Compound, Symmetry, System, Functional, Remark, Result
monoclinic HfO2, P21/c, "F on O's site, on the O site with 3 Hf neighbours at a mean 2.08 Å, net spin 0 μB at charge +1 and 1 μB at charge 0", HSE06 hybrid DFT, such values missed their lab check, structural relaxation energy of the q = +1 state from the atomic positions of the q = 0 state 1.02 eV; dimensionless Huang–Rhys coupling constant S for the defect relaxing in charge state +1 from its charge 0 geometry 25; effective vibrational energy ħΩ of the charge +1 state along the +1/0 configuration coordinate 34 meV; effective vibrational energy ħΩ of the charge 0 state along the +1/0 configuration coordinate 29 meV
wurtzite ZnO, P63mc, "vacancy of Zn, net spin 3 μB at charge +1 and 2 μB at charge 0", DD-r2SCAN, such values missed their lab check, structural relaxation energy of the q = +1 state from the atomic positions of the q = 0 state 0.76 eV; dimensionless Huang–Rhys coupling constant S for the defect relaxing in charge state +1 from its charge 0 geometry 25; effective vibrational energy ħΩ of the charge +1 state along the +1/0 configuration coordinate 25 meV; structural relaxation energy of the q = 0 state from the atomic positions of the q = +1 state 0.93 eV; dimensionless Huang–Rhys coupling constant S for the defect relaxing in charge state 0 from its charge +1 geometry 27; effective vibrational energy ħΩ of the charge 0 state along the +1/0 configuration coordinate 29 meV
wurtzite AlN, -, "N vacancy, total magnetic moment 1 μB for q = 0 and 0 μB for q = -1", HSE06 hybrid DFT, the spin is unsure; such values missed their lab check, structural relaxation energy of the q = 0 state from the atomic positions of the q = -1 state 0.84 eV; dimensionless Huang–Rhys coupling constant S for the defect relaxing in charge state 0 from its charge -1 geometry 15; effective vibrational energy ħΩ of the charge 0 state along the 0/-1 configuration coordinate 49 meV; structural relaxation energy of the q = -1 state from the atomic positions of the q = 0 state 0.81 eV; dimensionless Huang–Rhys coupling constant S for the defect relaxing in charge state -1 from its charge 0 geometry 14; effective vibrational energy ħΩ of the charge -1 state along the 0/-1 configuration coordinate 51 meV
bixbyite In2O3, -, "Cr on the In site, 6-coordinate In site, mean In–O bond length 2.19 Å, spin-only moments 1 μB (charge +2) and 2 μB (charge +1)", HISS, such values missed their lab check, structural relaxation energy of the q = +2 state from the atomic positions of the q = +1 state 1.14 eV; dimensionless Huang–Rhys coupling constant S for the defect relaxing in charge state +2 from its charge +1 geometry 30; effective vibrational energy ħΩ of the charge +2 state along the +2/+1 configuration coordinate 34 meV; structural relaxation energy of the q = +1 state from the atomic positions of the q = +2 state 1.45 eV; dimensionless Huang–Rhys coupling constant S for the defect relaxing in charge state +1 from its charge +2 geometry 43; effective vibrational energy ħΩ of the charge +1 state along the +2/+1 configuration coordinate 31 meV
4H-SiC, -, "Ag on the Si site, Si_h site, net magnetic moment 2 μB when the charge is -1 and 1 μB when it is -2", DD-r2SCAN, the spin is unsure; such values missed their lab check, structural relaxation energy of the q = -1 state from the atomic positions of the q = -2 state 0.27 eV; dimensionless Huang–Rhys coupling constant S for the defect relaxing in charge state -1 from its charge -2 geometry 4.3; effective vibrational energy ħΩ of the charge -1 state along the -1/-2 configuration coordinate 51 meV; structural relaxation energy of the q = -2 state from the atomic positions of the q = -1 state 0.28 eV; dimensionless Huang–Rhys coupling constant S for the defect relaxing in charge state -2 from its charge -1 geometry 4.2; effective vibrational energy ħΩ of the charge -2 state along the -1/-2 configuration coordinate 54 meV
α-Al2O3, R-3c, "P on Al's site, net spin 0 μB at charge -2 and 1 μB at charge -3", HISS, one charge is never the lowest (negative U); such values missed their lab check, structural relaxation energy of the q = -2 state from the atomic positions of the q = -3 state 2.22 eV; dimensionless Huang–Rhys coupling constant S for the defect relaxing in charge state -2 from its charge -3 geometry 45; effective vibrational energy ħΩ of the charge -2 state along the -2/-3 configuration coordinate 44 meV; structural relaxation energy of the q = -3 state from the atomic positions of the q = -2 state 2.63 eV; dimensionless Huang–Rhys coupling constant S for the defect relaxing in charge state -3 from its charge -2 geometry 52; effective vibrational energy ħΩ of the charge -3 state along the -2/-3 configuration coordinate 46 meV
zincblende InP, F-43m, "interstitial H atom, total spin moment of 1 μB in the 0 charge state and 0 μB in the -1 charge state, with a metastable structure in the 0 charge state", DD-r2SCAN, one charge is never the lowest (negative U); such values missed their lab check, structural relaxation energy of the q = 0 state from the atomic positions of the q = -1 state 0.44 eV; dimensionless Huang–Rhys coupling constant S for the defect relaxing in charge state 0 from its charge -1 geometry 35; effective vibrational energy ħΩ of the charge 0 state along the 0/-1 configuration coordinate 12 meV; structural relaxation energy of the q = -1 state from the atomic positions of the q = 0 state 0.50 eV; dimensionless Huang–Rhys coupling constant S for the defect relaxing in charge state -1 from its charge 0 geometry 33; effective vibrational energy ħΩ of the charge -1 state along the 0/-1 configuration coordinate 15 meV
zinc-blende GaP, F-43m, "Ru on Ga's site, net spin 0 μB at charge +1 and 1 μB at charge 0", HSE06 hybrid DFT, such values missed their lab check, structural relaxation energy of the q = +1 state from the atomic positions of the q = 0 state 0.20 eV; dimensionless Huang–Rhys coupling constant S for the defect relaxing in charge state +1 from its charge 0 geometry 10; effective vibrational energy ħΩ of the charge +1 state along the +1/0 configuration coordinate 18 meV; structural relaxation energy of the q = 0 state from the atomic positions of the q = +1 state 0.21 eV; dimensionless Huang–Rhys coupling constant S for the defect relaxing in charge state 0 from its charge +1 geometry 10; effective vibrational energy ħΩ of the charge 0 state along the +1/0 configuration coordinate 19 meV